Simulation summary

Within HSE06, ordered Hf0.75Zr0.25 [P-6m2, No. 187] (remark: without LO-TO splitting) is found to have a highest optical phonon frequency at Γ of 132 cm⁻¹.
InGaSbP [P4/nmm] was studied in HSE06, where its mean atomic volume equals 23 Å³/atom.
Within BLYP, Ca2LaS3 [P-3m1, No. 164] is found to have a lowest optical phonon frequency at Γ (imaginary shown as negative) of 95.01 cm⁻¹.
Within PBEsol+DMFT, Sr2TiNbO6 [I4/m, No. 87] (uniaxial [110] strain of +2%) is found to have a largest persistent d-electron local moment in the paramagnet of 0.152 Bohr magnetons, an instantaneous d-shell moment (maximum over sites) of 1.433 Bohr magnetons and a mass enhancement factor of 1.233.
Measurements on CuSO4 (Pnma) find an ordered moment of 0.83 μB (for Cu, 4.2 K). copper(II) sulfate (CuSO4) [I-4, No. 82] was studied in PBEsol, where its largest on-site spin moment equals 0.630 Bohr magnetons.
Within PBEsol, Ba4CuZn [P4/mmm, No. 123] is found to have a mean atomic volume of 39 Å³/atom.
NbCoRuSi2 [I-4m2, No. 119] was studied in LDA, where its theoretical E_g equals 0.0 eV.
CaZnGeSe4 [I-4, No. 82] was studied in PBEsol, where its elastic stiffness c13 equals 14.77 GPa, its elastic stiffness c33 equals 18.52 GPa, its elastic stiffness c44 equals 12.68 GPa, its Poisson's ratio from the Hill-averaged bulk and shear moduli equals 0.354, its longitudinal wave velocity of the polycrystalline aggregate equals 2.610 km s⁻¹ and its transverse wave speed c_T in a polycrystalline solid equals 1.242 km s⁻¹.